Relaxed structures from a DFT study of these cases:
- Rh in place of one Ta atom 0.6 Å below the N-terminated ε-TaN(10-11) surface
- Rh in place of one Ta atom 0.9 Å below the N-terminated ε-TaN(10-11) surface
- Rh in place of one Ta atom 3.3 Å below the N-terminated ε-TaN(10-11) surface
- Rh in place of one Ta atom 3.7 Å below the N-terminated ε-TaN(10-11) surface

They can include metastable forms, forms that only their symmetry keeps from distorting, and reference structures, such as a clean host or a free molecule. Many lattices were held, and may come from another functional. Learned potentials proposed many of the starting structures, and made any amorphous part.

A slab (45 N, 1 Rh and 44 Ta atoms), relaxed in rev-vdW-DF2 with the first 33 atoms held:
90
Lattice="9.488 0 0 -3.4012 8.8574 0 0 0 25.2" pbc="T T F"
N 0.359 2.33 5.5
N 5.551 5.282 5.5
N 1.255 8.235 5.5
Ta 6.535 0.306 6.053
Ta 2.239 3.258 6.053
Ta -2.057 6.211 6.053
Ta 0.359 0.523 6.462
N 7.238 2.316 6.462
Ta 5.551 3.475 6.462
N 2.942 5.268 6.462
Ta 1.254 6.428 6.462
N -1.355 8.221 6.462
Ta 3.671 0.74 6.87
Ta -0.625 3.692 6.87
Ta 4.566 6.645 6.87
N 3.864 2.828 7.423
N -0.433 5.78 7.423
N 4.759 8.732 7.423
N 5.551 0.68 7.949
N 1.254 3.633 7.949
N 6.446 6.585 7.949
Ta 7.431 1.608 8.502
Ta 3.134 4.561 8.502
Ta -1.162 7.513 8.502
N 2.942 0.666 8.91
Ta 1.254 1.825 8.91
N -1.355 3.619 8.91
Ta 6.446 4.778 8.91
N 3.837 6.571 8.91
Ta 2.15 7.73 8.91
Ta 4.566 2.043 9.318
Ta 0.27 4.995 9.318
Ta 5.462 7.948 9.318
N -0.431 1.181 9.875
N 4.765 4.13 9.88
N 0.468 7.082 9.877
N 6.445 1.984 10.408
N 2.149 4.93 10.404
N -2.145 7.881 10.404
Ta 8.325 2.917 10.956
Ta 4.033 5.864 10.953
Ta -0.263 8.816 10.952
Ta 6.443 0.176 11.358
N 3.846 1.968 11.363
Ta 2.159 3.123 11.353
N -0.461 4.923 11.366
Ta -2.146 6.078 11.365
N 4.727 7.882 11.352
Ta 0.276 0.396 11.765
Ta 5.474 3.359 11.793
Ta 1.164 6.294 11.777
N 0.47 2.486 12.314
N 5.663 5.444 12.343
N 1.361 8.381 12.321
N 2.162 0.325 12.847
N 3.035 6.225 12.84
N 7.348 3.3 12.877
Ta 4.044 1.262 13.408
Ta -0.255 4.211 13.423
Ta 4.894 7.196 13.395
N 9.033 0.326 13.796
Ta 7.355 1.477 13.813
N 4.76 3.282 13.83
Ta 3.059 4.416 13.796
N 0.435 6.201 13.818
Ta -1.272 7.364 13.811
Ta 1.173 1.686 14.206
Ta 2.05 7.579 14.233
Ta 6.378 4.699 14.309
N 6.477 6.795 14.669
N 5.663 0.817 14.759
N 1.383 3.766 14.758
N 3.047 1.587 15.26
N -1.205 4.451 15.313
N 3.952 7.494 15.313
Ta 4.93 2.602 15.911
Ta 0.724 5.541 15.9
Ta 5.956 8.503 15.896
N 0.444 1.647 16.238
Ta 8.186 2.657 16.233
N 5.476 4.542 16.226
Ta 3.867 5.622 16.2
N 1.371 7.542 16.305
Ta -0.351 8.656 16.271
Rh -1.696 6.17 16.391
Ta 6.368 0.112 16.564
Ta 2.097 3.026 16.563
N 6.523 1.999 17.132
N -1.995 8.075 17.132
N 2.245 4.907 17.154

A slab (45 N, 1 Rh and 44 Ta atoms), relaxed in rev-vdW-DF2 with the first 33 atoms held:
90
Lattice="9.488 0 0 -3.4012 8.8574 0 0 0 25.2" pbc="T T F"
N 0.359 2.33 5.5
N 5.551 5.282 5.5
N 1.255 8.235 5.5
Ta 6.535 0.306 6.053
Ta 2.239 3.258 6.053
Ta -2.057 6.211 6.053
Ta 0.359 0.523 6.462
N 7.238 2.316 6.462
Ta 5.551 3.475 6.462
N 2.942 5.268 6.462
Ta 1.254 6.428 6.462
N -1.355 8.221 6.462
Ta 3.671 0.74 6.87
Ta -0.625 3.692 6.87
Ta 4.566 6.645 6.87
N 3.864 2.828 7.423
N -0.433 5.78 7.423
N 4.759 8.732 7.423
N 5.551 0.68 7.949
N 1.254 3.633 7.949
N 6.446 6.585 7.949
Ta 7.431 1.608 8.502
Ta 3.134 4.561 8.502
Ta -1.162 7.513 8.502
N 2.942 0.666 8.91
Ta 1.254 1.825 8.91
N -1.355 3.619 8.91
Ta 6.446 4.778 8.91
N 3.837 6.571 8.91
Ta 2.15 7.73 8.91
Ta 4.566 2.043 9.318
Ta 0.27 4.995 9.318
Ta 5.462 7.948 9.318
N -0.428 1.178 9.878
N 4.763 4.133 9.877
N 0.466 7.083 9.878
N 6.446 1.979 10.405
N 2.15 4.933 10.408
N -2.146 7.885 10.401
Ta 8.331 2.915 10.95
Ta 4.03 5.87 10.952
Ta -0.266 8.822 10.951
Ta 6.443 0.173 11.361
N 3.838 1.976 11.369
Ta 2.152 3.128 11.361
N -0.454 4.922 11.369
Ta -2.141 6.08 11.358
N 4.731 7.88 11.367
Ta 0.276 0.396 11.774
Ta 5.468 3.354 11.771
Ta 1.168 6.302 11.777
N 0.473 2.481 12.333
N 5.656 5.441 12.318
N 1.352 8.392 12.329
N 7.351 3.286 12.843
N 2.159 0.332 12.857
N 3.056 6.241 12.853
Ta 4.034 1.281 13.42
Ta -0.26 4.208 13.428
Ta 4.943 7.172 13.417
N 9.047 0.314 13.806
Ta 7.358 1.477 13.802
N 4.736 3.281 13.805
Ta 3.043 4.436 13.824
N 0.443 6.218 13.812
Ta -1.251 7.371 13.799
Ta 6.366 4.652 14.213
Ta 2.078 7.598 14.222
Ta 1.158 1.691 14.257
N 5.661 0.832 14.736
N 1.346 3.789 14.783
N 6.557 6.737 14.768
N 3.051 1.65 15.287
N -1.257 4.553 15.293
N 3.952 7.507 15.299
Ta 4.894 2.653 15.868
Ta 0.641 5.644 15.917
Rh -0.335 8.499 15.856
Ta 5.774 8.604 15.979
Ta 8.102 2.706 16.228
Ta 3.834 5.645 16.245
N 0.373 1.689 16.31
N 5.6 4.632 16.276
N 1.426 7.518 16.305
Ta 6.339 0.12 16.535
Ta 2.081 3.067 16.564
Ta 7.157 6.032 16.595
N 6.43 2.024 17.121
N 2.194 4.96 17.143
N 6.24 7.457 17.474

A slab (45 N, 1 Rh and 44 Ta atoms), relaxed in rev-vdW-DF2 with the first 33 atoms held:
90
Lattice="9.488 0 0 -3.4012 8.8574 0 0 0 25.2" pbc="T T F"
N 0.359 2.33 5.5
N 5.551 5.282 5.5
N 1.255 8.235 5.5
Ta 6.535 0.306 6.053
Ta 2.239 3.258 6.053
Ta -2.057 6.211 6.053
Ta 0.359 0.523 6.462
N 7.238 2.316 6.462
Ta 5.551 3.475 6.462
N 2.942 5.268 6.462
Ta 1.254 6.428 6.462
N -1.355 8.221 6.462
Ta 3.671 0.74 6.87
Ta -0.625 3.692 6.87
Ta 4.566 6.645 6.87
N 3.864 2.828 7.423
N -0.433 5.78 7.423
N 4.759 8.732 7.423
N 5.551 0.68 7.949
N 1.254 3.633 7.949
N 6.446 6.585 7.949
Ta 7.431 1.608 8.502
Ta 3.134 4.561 8.502
Ta -1.162 7.513 8.502
N 2.942 0.666 8.91
Ta 1.254 1.825 8.91
N -1.355 3.619 8.91
Ta 6.446 4.778 8.91
N 3.837 6.571 8.91
Ta 2.15 7.73 8.91
Ta 4.566 2.043 9.318
Ta 0.27 4.995 9.318
Ta 5.462 7.948 9.318
N -0.43 1.18 9.875
N 4.761 4.13 9.876
N 0.466 7.08 9.87
N 6.446 1.979 10.402
N 2.148 4.927 10.407
N -2.143 7.883 10.421
Ta 8.327 2.92 10.949
Ta -0.269 8.817 10.949
Ta 4.032 5.866 10.95
Ta 6.441 0.17 11.354
N 3.845 1.972 11.361
Ta 2.152 3.118 11.358
N -0.458 4.934 11.382
Ta -2.15 6.074 11.355
N 4.727 7.875 11.355
Ta 0.267 0.397 11.77
Ta 5.467 3.352 11.771
Ta 1.169 6.295 11.777
N 0.46 2.493 12.316
N 5.664 5.447 12.325
N 1.358 8.383 12.31
N 2.151 0.363 12.842
N 7.34 3.275 12.839
N 3.054 6.237 12.848
Ta 4.019 1.258 13.402
Ta -0.266 4.21 13.422
Ta 4.929 7.17 13.408
N 9.036 0.308 13.803
Ta 7.351 1.467 13.794
N 4.734 3.254 13.804
Ta 3.057 4.424 13.801
N 0.469 6.197 13.834
Rh -1.051 7.566 14.142
Ta 1.169 1.687 14.199
Ta 6.347 4.636 14.222
Ta 2.055 7.59 14.216
N 5.65 0.828 14.746
N 1.365 3.774 14.754
N 6.555 6.761 14.778
N 3.037 1.581 15.289
N -1.262 4.545 15.289
N 3.925 7.495 15.282
Ta 4.945 2.629 15.883
Ta 0.648 5.595 15.875
Ta 5.822 8.555 15.888
Ta 8.184 2.693 16.209
Ta 3.894 5.646 16.217
N 0.445 1.655 16.265
N 5.624 4.603 16.285
N 1.341 7.584 16.319
Ta -0.394 8.629 16.316
Ta 6.383 0.129 16.547
Ta -2.221 6.047 16.496
Ta 2.072 3.074 16.555
N 6.531 2.027 17.103
N 2.232 4.978 17.096
N -2.085 7.946 17.118

A slab (45 N, 1 Rh and 44 Ta atoms), relaxed in rev-vdW-DF2 with the first 33 atoms held:
90
Lattice="9.488 0 0 -3.4012 8.8574 0 0 0 25.2" pbc="T T F"
N 0.359 2.33 5.5
N 5.551 5.282 5.5
N 1.255 8.235 5.5
Ta 6.535 0.306 6.053
Ta 2.239 3.258 6.053
Ta -2.057 6.211 6.053
Ta 0.359 0.523 6.462
N 7.238 2.316 6.462
Ta 5.551 3.475 6.462
N 2.942 5.268 6.462
Ta 1.254 6.428 6.462
N -1.355 8.221 6.462
Ta 3.671 0.74 6.87
Ta -0.625 3.692 6.87
Ta 4.566 6.645 6.87
N 3.864 2.828 7.423
N -0.433 5.78 7.423
N 4.759 8.732 7.423
N 5.551 0.68 7.949
N 1.254 3.633 7.949
N 6.446 6.585 7.949
Ta 7.431 1.608 8.502
Ta 3.134 4.561 8.502
Ta -1.162 7.513 8.502
N 2.942 0.666 8.91
Ta 1.254 1.825 8.91
N -1.355 3.619 8.91
Ta 6.446 4.778 8.91
N 3.837 6.571 8.91
Ta 2.15 7.73 8.91
Ta 4.566 2.043 9.318
Ta 0.27 4.995 9.318
Ta 5.462 7.948 9.318
N -0.425 1.178 9.883
N 4.759 4.129 9.874
N 0.462 7.087 9.893
N 6.446 1.979 10.406
N 2.151 4.936 10.41
N -2.146 7.882 10.404
Ta 8.325 2.916 10.95
Ta 4.036 5.872 10.946
Ta -0.269 8.832 10.964
Ta -2.16 6.055 11.322
Ta 6.456 0.174 11.366
N 3.841 1.974 11.36
Ta 2.156 3.126 11.359
N -0.456 4.924 11.36
N 4.753 7.88 11.377
Ta 0.287 0.41 11.787
Ta 5.466 3.353 11.771
Ta 1.181 6.303 11.788
N 0.462 2.5 12.319
N 5.652 5.439 12.317
N 1.363 8.4 12.325
N 7.347 3.305 12.849
N 3.062 6.248 12.844
N 2.156 0.337 12.86
Ta 4.037 1.277 13.408
Ta -0.259 4.231 13.432
Ta 4.934 7.183 13.435
Rh -1.346 7.169 13.472
N 9.043 0.328 13.824
Ta 7.358 1.488 13.804
N 4.741 3.277 13.814
Ta 3.058 4.44 13.807
N 0.466 6.212 13.805
Ta 1.159 1.711 14.217
Ta 6.357 4.658 14.234
Ta 2.072 7.621 14.218
N 5.661 0.856 14.764
N 1.364 3.791 14.753
N 6.53 6.749 14.783
N 3.027 1.572 15.267
N -1.251 4.575 15.309
N 3.929 7.515 15.286
Ta 4.939 2.632 15.892
Ta 0.671 5.616 15.865
Ta 5.829 8.583 15.906
Ta 8.172 2.718 16.226
Ta 3.903 5.668 16.224
N 1.321 7.6 16.249
Ta -0.397 8.637 16.249
N 0.429 1.699 16.286
N 5.622 4.606 16.283
Ta -2.246 6.063 16.519
Ta 6.394 0.142 16.55
Ta 2.099 3.077 16.551
N 6.527 2.041 17.117
N 2.23 4.991 17.084
N -2.067 7.966 17.08

A slab (45 N, 1 Rh and 44 Ta atoms), relaxed in rev-vdW-DF2 with the first 33 atoms held:
90
Lattice="9.488 0 0 -3.4012 8.8574 0 0 0 25.2" pbc="T T F"
N 0.359 2.33 5.5
N 5.551 5.282 5.5
N 1.255 8.235 5.5
Ta 6.535 0.306 6.053
Ta 2.239 3.258 6.053
Ta -2.057 6.211 6.053
Ta 0.359 0.523 6.462
N 7.238 2.316 6.462
Ta 5.551 3.475 6.462
N 2.942 5.268 6.462
Ta 1.254 6.428 6.462
N -1.355 8.221 6.462
Ta 3.671 0.74 6.87
Ta -0.625 3.692 6.87
Ta 4.566 6.645 6.87
N 3.864 2.828 7.423
N -0.433 5.78 7.423
N 4.759 8.732 7.423
N 5.551 0.68 7.949
N 1.254 3.633 7.949
N 6.446 6.585 7.949
Ta 7.431 1.608 8.502
Ta 3.134 4.561 8.502
Ta -1.162 7.513 8.502
N 2.942 0.666 8.91
Ta 1.254 1.825 8.91
N -1.355 3.619 8.91
Ta 6.446 4.778 8.91
N 3.837 6.571 8.91
Ta 2.15 7.73 8.91
Ta 4.566 2.043 9.318
Ta 0.27 4.995 9.318
Ta 5.462 7.948 9.318
N -0.436 1.185 9.872
N 4.762 4.132 9.869
N 0.462 7.081 9.886
N 6.454 1.977 10.401
N 2.151 4.919 10.422
N -2.154 7.902 10.382
Ta 8.33 2.93 10.948
Ta 4.028 5.864 10.95
Ta -0.279 8.845 10.958
Ta -2.143 6.106 11.344
Ta 6.44 0.177 11.377
N 3.88 1.967 11.356
Ta 2.162 3.083 11.379
N -0.455 4.942 11.359
N 4.729 7.873 11.36
Ta 0.267 0.419 11.76
Ta 5.488 3.365 11.755
Ta 1.181 6.31 11.792
N 0.44 2.506 12.322
N 5.661 5.447 12.304
N 1.323 8.408 12.346
N 7.356 3.311 12.843
N 3.067 6.218 12.858
Ta 4.042 1.315 13.401
Ta -0.261 4.263 13.422
Ta 4.943 7.178 13.41
Rh -1.359 7.073 13.6
N 9.079 0.324 13.804
Ta 7.36 1.492 13.807
N 4.798 3.263 13.806
Ta 3.07 4.377 13.83
N 0.505 6.236 13.833
Ta 1.2 1.718 14.166
Ta 6.364 4.665 14.221
Ta 2.118 7.618 14.206
N 2.625 0.181 14.546
N 1.31 3.799 14.745
N 5.634 0.848 14.799
N 6.497 6.751 14.796
N -1.233 4.561 15.326
N 3.946 7.487 15.259
Ta 5.022 2.604 15.897
Ta 0.705 5.6 15.858
Ta 5.802 8.564 15.883
N 0.494 1.625 16.204
Ta 8.235 2.689 16.193
Ta 3.904 5.642 16.206
N 5.654 4.577 16.289
N 1.354 7.596 16.271
Ta -0.367 8.656 16.417
Ta 2.128 2.98 16.537
Ta -2.235 6.058 16.501
Ta 6.496 0.109 16.562
N 3.536 1.65 17.094
N 6.631 1.999 17.141
N 2.275 4.92 17.085
N -2.094 7.945 17.114

A slab (45 N, 1 Rh and 44 Ta atoms), relaxed in rev-vdW-DF2 with the first 33 atoms held:
90
Lattice="9.488 0 0 -3.4012 8.8574 0 0 0 25.2" pbc="T T F"
N 0.359 2.33 5.5
N 5.551 5.282 5.5
N 1.255 8.235 5.5
Ta 6.535 0.306 6.053
Ta 2.239 3.258 6.053
Ta -2.057 6.211 6.053
Ta 0.359 0.523 6.462
N 7.238 2.316 6.462
Ta 5.551 3.475 6.462
N 2.942 5.268 6.462
Ta 1.254 6.428 6.462
N -1.355 8.221 6.462
Ta 3.671 0.74 6.87
Ta -0.625 3.692 6.87
Ta 4.566 6.645 6.87
N 3.864 2.828 7.423
N -0.433 5.78 7.423
N 4.759 8.732 7.423
N 5.551 0.68 7.949
N 1.254 3.633 7.949
N 6.446 6.585 7.949
Ta 7.431 1.608 8.502
Ta 3.134 4.561 8.502
Ta -1.162 7.513 8.502
N 2.942 0.666 8.91
Ta 1.254 1.825 8.91
N -1.355 3.619 8.91
Ta 6.446 4.778 8.91
N 3.837 6.571 8.91
Ta 2.15 7.73 8.91
Ta 4.566 2.043 9.318
Ta 0.27 4.995 9.318
Ta 5.462 7.948 9.318
N -0.433 1.177 9.874
N 4.767 4.136 9.873
N 0.463 7.086 9.878
N 6.439 1.978 10.41
N 2.15 4.933 10.393
N -2.146 7.888 10.411
Ta 8.325 2.91 10.952
Ta 4.029 5.866 10.951
Ta -0.259 8.818 10.989
N 3.825 1.996 11.297
Ta 2.143 3.123 11.335
Ta 6.421 0.168 11.367
N -0.464 4.915 11.366
Ta -2.144 6.081 11.358
N 4.714 7.878 11.365
Ta 0.246 0.398 11.783
Ta 5.455 3.355 11.774
Ta 1.17 6.288 11.772
N 0.46 2.474 12.337
N 5.659 5.451 12.322
N 1.356 8.328 12.288
N 7.334 3.283 12.844
N 3.043 6.252 12.848
N 2.096 0.314 12.867
Rh 3.545 1.719 13.355
Ta -0.263 4.206 13.422
Ta 4.906 7.173 13.426
N 8.991 0.313 13.835
Ta 7.321 1.479 13.825
N 4.754 3.345 13.829
Ta 3.059 4.455 13.827
N 0.437 6.219 13.82
Ta -1.255 7.371 13.819
Ta 6.373 4.651 14.217
Ta 2.027 7.659 14.194
Ta 1.083 1.662 14.286
N 5.671 0.815 14.81
N 1.349 3.775 14.778
N 6.537 6.737 14.759
N -1.251 4.552 15.308
N 3.913 7.499 15.301
N 2.996 1.598 15.378
Ta 4.918 2.624 15.852
Ta 0.65 5.605 15.889
Ta 5.818 8.529 15.928
Ta 8.128 2.701 16.242
Ta 3.879 5.657 16.23
Ta -0.452 8.589 16.234
N 0.38 1.682 16.328
N 5.618 4.614 16.266
N 1.303 7.592 16.256
Ta 6.366 0.11 16.57
Ta 2.043 3.098 16.587
Ta -2.234 6.033 16.556
N 6.462 2.013 17.12
N 2.222 4.999 17.126
N -2.097 7.92 17.152

A slab (45 N, 1 Rh and 44 Ta atoms), relaxed in rev-vdW-DF2 with the first 33 atoms held:
90
Lattice="9.488 0 0 -3.4012 8.8574 0 0 0 25.2" pbc="T T F"
N 0.359 2.33 5.5
N 5.551 5.282 5.5
N 1.255 8.235 5.5
Ta 6.535 0.306 6.053
Ta 2.239 3.258 6.053
Ta -2.057 6.211 6.053
Ta 0.359 0.523 6.462
N 7.238 2.316 6.462
Ta 5.551 3.475 6.462
N 2.942 5.268 6.462
Ta 1.254 6.428 6.462
N -1.355 8.221 6.462
Ta 3.671 0.74 6.87
Ta -0.625 3.692 6.87
Ta 4.566 6.645 6.87
N 3.864 2.828 7.423
N -0.433 5.78 7.423
N 4.759 8.732 7.423
N 5.551 0.68 7.949
N 1.254 3.633 7.949
N 6.446 6.585 7.949
Ta 7.431 1.608 8.502
Ta 3.134 4.561 8.502
Ta -1.162 7.513 8.502
N 2.942 0.666 8.91
Ta 1.254 1.825 8.91
N -1.355 3.619 8.91
Ta 6.446 4.778 8.91
N 3.837 6.571 8.91
Ta 2.15 7.73 8.91
Ta 4.566 2.043 9.318
Ta 0.27 4.995 9.318
Ta 5.462 7.948 9.318
N -0.435 1.18 9.872
N 4.764 4.129 9.875
N 0.468 7.089 9.884
N 6.444 1.984 10.413
N 2.151 4.915 10.401
N -2.148 7.886 10.407
Ta 8.324 2.915 10.95
Ta 4.037 5.854 10.95
Ta -0.258 8.842 10.976
N 3.84 1.969 11.297
Ta 6.438 0.179 11.36
Ta 2.169 3.105 11.361
N -0.46 4.917 11.364
Ta -2.147 6.071 11.354
N 4.72 7.875 11.363
Ta 0.242 0.403 11.774
Ta 5.418 3.305 11.807
Ta 1.174 6.282 11.778
N 0.472 2.477 12.331
N 5.657 5.431 12.314
N 1.383 8.352 12.327
N 2.068 0.28 12.826
N 7.34 3.281 12.836
N 3.068 6.206 12.849
Ta -0.256 4.207 13.416
Ta 4.941 7.159 13.418
N 9.012 0.326 13.827
Rh 3.845 0.704 13.799
Ta 7.337 1.48 13.812
N 4.782 3.289 13.828
Ta 3.084 4.395 13.805
N 0.452 6.212 13.813
Ta -1.262 7.357 13.795
Ta 1.159 1.665 14.25
Ta 6.369 4.657 14.211
Ta 2.126 7.558 14.225
N 5.683 0.783 14.773
N 1.369 3.765 14.754
N 6.54 6.737 14.775
N -1.246 4.551 15.303
N 3.959 7.473 15.32
N 3.051 1.587 15.536
Ta 4.935 2.652 15.835
Ta 0.648 5.611 15.89
Ta 5.825 8.542 15.905
Ta 8.135 2.7 16.23
Ta 3.876 5.618 16.235
N 0.381 1.689 16.29
N 5.639 4.612 16.278
N 1.335 7.58 16.285
Ta -0.45 8.534 16.279
Ta 6.391 0.114 16.576
Ta 2.027 3.106 16.569
Ta -2.227 6.016 16.554
N 6.47 2.009 17.119
N 2.21 5.001 17.133
N -2.119 7.919 17.159

A slab (45 N, 1 Rh and 44 Ta atoms), relaxed in rev-vdW-DF2 with the first 33 atoms held:
90
Lattice="9.488 0 0 -3.4012 8.8574 0 0 0 25.2" pbc="T T F"
N 0.359 2.33 5.5
N 5.551 5.282 5.5
N 1.255 8.235 5.5
Ta 6.535 0.306 6.053
Ta 2.239 3.258 6.053
Ta -2.057 6.211 6.053
Ta 0.359 0.523 6.462
N 7.238 2.316 6.462
Ta 5.551 3.475 6.462
N 2.942 5.268 6.462
Ta 1.254 6.428 6.462
N -1.355 8.221 6.462
Ta 3.671 0.74 6.87
Ta -0.625 3.692 6.87
Ta 4.566 6.645 6.87
N 3.864 2.828 7.423
N -0.433 5.78 7.423
N 4.759 8.732 7.423
N 5.551 0.68 7.949
N 1.254 3.633 7.949
N 6.446 6.585 7.949
Ta 7.431 1.608 8.502
Ta 3.134 4.561 8.502
Ta -1.162 7.513 8.502
N 2.942 0.666 8.91
Ta 1.254 1.825 8.91
N -1.355 3.619 8.91
Ta 6.446 4.778 8.91
N 3.837 6.571 8.91
Ta 2.15 7.73 8.91
Ta 4.566 2.043 9.318
Ta 0.27 4.995 9.318
Ta 5.462 7.948 9.318
N -0.438 1.182 9.868
N 4.766 4.129 9.877
N 0.469 7.088 9.881
N 6.442 1.979 10.411
N 2.155 4.913 10.402
N -2.147 7.892 10.406
Ta 8.317 2.92 10.946
Ta 4.035 5.849 10.954
Ta -0.248 8.846 10.991
N 3.851 1.966 11.304
Ta 6.434 0.169 11.363
Ta 2.174 3.1 11.355
N -0.465 4.928 11.358
Ta -2.149 6.083 11.365
N 4.717 7.866 11.359
Ta 0.239 0.403 11.764
Ta 5.427 3.301 11.81
Ta 1.181 6.284 11.776
N 0.454 2.498 12.294
N 5.654 5.425 12.322
N 1.389 8.33 12.291
N 2.071 0.317 12.83
N 7.342 3.283 12.834
N 3.06 6.19 12.867
Ta -0.264 4.236 13.408
Ta 4.924 7.156 13.413
N 8.992 0.317 13.8
Ta 7.317 1.483 13.818
N 4.816 3.256 13.844
Ta 3.091 4.347 13.821
N 0.44 6.246 13.822
Ta -1.272 7.386 13.786
Rh 3.699 0.879 14.001
Ta 1.09 1.711 14.188
Ta 6.376 4.65 14.217
Ta 2.085 7.611 14.205
N 5.645 0.812 14.824
N 1.334 3.793 14.751
N 6.55 6.742 14.769
N -1.236 4.562 15.313
N 3.943 7.48 15.284
Ta 4.992 2.569 15.861
Ta 0.675 5.605 15.88
Ta 5.878 8.535 15.871
N 0.45 1.657 16.246
Ta 8.185 2.684 16.199
Ta 3.897 5.644 16.22
N 5.635 4.585 16.285
N 1.329 7.603 16.312
Ta -0.366 8.706 16.345
Ta 6.47 0.075 16.587
Ta 2.097 2.975 16.565
Ta -2.203 6.053 16.557
N 3.511 1.679 17.125
N 6.59 1.966 17.139
N 2.271 4.915 17.09
N -2.048 7.94 17.134
